Simulation summary

According to RPBE//rev-vdW-DF2, the reaction PO* → O* + P* on Ru/Si-terminated CsCl-type RuSi(110) (remark: not checked against measurements) has a reaction energy E_rxn, non-interacting separate adsorbates of 0.18 eV.
At the rev-vdW-DF2 level, CH3CHOH adsorbed on the Co(0001) surface shows a q_ads (Bader) of -0.28 e, a ΔΦ (after minus before adsorption) at one adsorbate per 0.85 nm² of -0.76 eV and a largest harmonic frequency of the adsorbed species of 3526 cm⁻¹.
According to r2SCAN meta-GGA, an O atom (bonded to 2 Ga and 1 Zn; 3.00 Å from the defect) at an O vacancy (charge +2; the missing O was bonded to 1 Ga and 2 Zn; nearest metals Zn at 1.9 Å, Ga at 2.1 Å, Zn at 2.6 Å, Zn at 2.8 Å and Zn at 3.3 Å) in amorphous InGaZnO4 (a-InGaZnO4) (remark: such values missed their lab check; a learned potential made the glass) has a C_Q (e²qQ/h) of ¹⁷O of 5.24 MHz and an EFG tensor asymmetry of 0.59.
According to a collision-limit estimate on CCSD(T)//PBE0-D3(BJ), the gas-phase reaction Co(MeCp)(chd) → Co(MeCp) + chd (chd: 1,3-cyclohexadiene) (remark: not checked against measurements; a large T1 diagnostic; the program warned about an electronic state) has an upper-limit estimate of log10(k∞ / s⁻¹) at T = 200 °C of -16.9, an upper-limit estimate of log10(k∞ / s⁻¹) at T = 300 °C of -10.3 and an upper-limit estimate of log10(k∞ / s⁻¹) at T = 400 °C of -5.7.